First-principles data

crystal; case; method; remark; result
α-cristobalite SiO2(101) slab bearing 4.9 single silanols (≡Si-OH) per square nanometer of surface; "gain peak (mostly the O-H stretch of hydrogen-bonded OH bonded to Si; the higher in wavenumber of 2 such) in the infrared difference spectrum (after less before, reacting groups only, field normal to the surface, 20 cm-1 line width) of the step O-H* + HfCp(NMe2)3 → O-Hf(C5H5)(NMe2)2* + HNMe2, 1.6 nm² cell"; r2SCAN+rVV10; "such values missed their lab check in r2SCAN+rVV10; the product may have lower forms"; wave number (harmonic) 3538 cm⁻¹
otherwise H-covered Si(110); "band of the rock of GeH3 bonded to Si (mixed with the motion of the slab's own bonds; 2 modes per cell) at the reacting site after the step GeH4(g) → GeH3* + H* (at two bonded surface atoms (bare Si and bare Si)), 1.3 nm² cell"; GGA-PBEsol; the product may have lower forms; harmonic freq. (intensity-weighted avg.) 463 cm⁻¹